IrSbSe4 (C2/m, No. 12); r2SCAN + SOC (remark: The undoped crystal's own electrons and holes change the coefficient by 10 μV/K or more up to 10¹⁸ per cm³ at 600 K and up to 10¹⁹ at 900 K, and the second set's often at heavier doping and lower temperature too. Those values hang on the gap, and on giving electrons and holes the same relaxation time. r2SCAN usually makes a gap too narrow. HSE06 gives these bands a gap of 0.95 eV); undoped σ/τ along the least conducting axis at 300 K: 1e-05 ×10¹⁸ per Ω m s; undoped σ/τ along the least conducting axis at 600 K: 0.015 ×10¹⁸ per Ω m s; undoped σ/τ along the least conducting axis at 900 K: 0.21 ×10¹⁸ per Ω m s
W2N (ditungsten nitride) (P63/mmc, No. 194); r²SCAN; W-projected mean phonon frequency: 164 cm⁻¹; N-projected mean phonon frequency: 527 cm⁻¹
ordered Ga0.5Al0.5Sb (P-4m2, No. 115), at 600 K; r2SCAN+rVV10; lattice contribution to the thermal conductivity parallel to a: 17 W/m-K; lattice thermal conductivity along the b axis: 17 W/m-K; phonon thermal conductivity parallel to c: 16 W/m-K
Co2(TeO3)F2 (Pnma); r2SCAN+U; Co-projected mean phonon frequency: 206 cm⁻¹; Te-projected mean phonon frequency: 189 cm⁻¹; O-projected mean phonon frequency: 438 cm⁻¹; F-projected mean phonon frequency: 264 cm⁻¹
Ag2Zn2TeO6 (C2/m, No. 12), at 300 K; r²SCAN; 3rd-order/2nd-order force ratio in percent for thermal displacements with classical statistics: 16; percentage contribution of four-phonon processes to the scattering of heat-carrying phonons: 17; coherence contribution to lattice thermal conductivity in percent: 6
Pb4Zr3TiO12 (Pm); r²SCAN; k²_max (thickness-shear mode): 52.2 %; thin-film piezo coefficient e31f (max.): 6.47 C/m²; largest energy harvesting figure of merit e31,f²/ε: 57.4 GPa
monoclinic Rb2KYF6, CB electrons; r2SCAN + SOC; maximum PF/τ at 300 K: 3.1 ×10¹⁰ W/(m K² s); maximum PF/τ at 600 K: 8.6 ×10¹⁰ W/(m K² s); maximum PF/τ at 900 K: 16 ×10¹⁰ W/(m K² s)
B20 manganese monogermanide, at 600 K; r²SCAN; median mean free path of heat carriers: 14 nm; median velocity of the phonons responsible for heat conduction: 2.5 km/s; median phonon scattering time for heat-carrying modes: 4.0 ps
ZrRh3B (Pm-3m, No. 221), p-type transport; HSE06 + SOC; thermopower at 600 K for a doping level of 1e+18 cm⁻³: -12 uV/K; thermopower at 600 K for a doping level of 1e+19 cm⁻³: -9 uV/K; thermopower at 600 K for a doping level of 1e+20 cm⁻³: 29 uV/K; thermopower at 600 K for a doping level of 1e+21 cm⁻³: 89 uV/K
SrSb2O4 (C2/m, No. 12); r2SCAN+rVV10; vibrational Helmholtz free energy at 50 K: 54 meV/atom; vibrational Helmholtz free energy at 100 K: 51 meV/atom; vibrational Helmholtz free energy at 200 K: 38 meV/atom; vibrational Helmholtz free energy at 298 K: 15 meV/atom; vibrational Helmholtz free energy at 600 K: -91 meV/atom; vibrational Helmholtz free energy at 1000 K: -289 meV/atom
Cu6Fe2SnS8 (P-4m2, No. 115); r²SCAN; mean vibrational frequency: 201 cm⁻¹; TD derived from the average phonon frequency: 386 K; max. phononic bandgap width: 18 cm⁻¹; zero-point energy (ZPE): 37.4 meV/atom; specific isochoric heat capacity cv at T = 298 K: 0.444 J/g·K
BiScS3 (P21/m, No. 11); r2SCAN+rVV10 and r2SCAN; effective LO phonon energy ħω_LO: 32 meV